compound  space group  system  functional  remark  surface energy σ [J/m2]
indium(I) chloride  Cmcm, orthorhombic  (001) slab  r²SCAN+rVV10  -  0.23
Co4Sb3Ti3  Imm2, orthorhombic  (132) slab  r²SCAN  -  1.50
CaLaN  F-43m, cubic  (100) slab  r²SCAN+rVV10  -  0.59
Mo3Ge  P4/nmm  (001) surface  r²SCAN  -  1.21
Cu5InSe8Si2  C2, monoclinic  (13-1) slab  r²SCAN  may be polar  0.37
Ge3N16Si8Ti  Pm, monoclinic  (10-1) slab  r²SCAN  -  1.85
Mn2CrSbO6  P21/c  (011) surface  r²SCAN+U  -  1.24
B2S3  Cm  (001) surface  r²SCAN+rVV10  -  0.15
ordered BeGe0.5Si0.5N2  I-4, tetragonal  (110) slab  r²SCAN  -  2.51
K3OSb  P3m1, trigonal  (0001) slab  r²SCAN+rVV10  -  0.16
InNi2Ti  Fm-3m, cubic  (110) slab, no spin  r²SCAN  -  1.65
La8O32PTa7  P1, triclinic  (100) slab  r²SCAN  -  0.83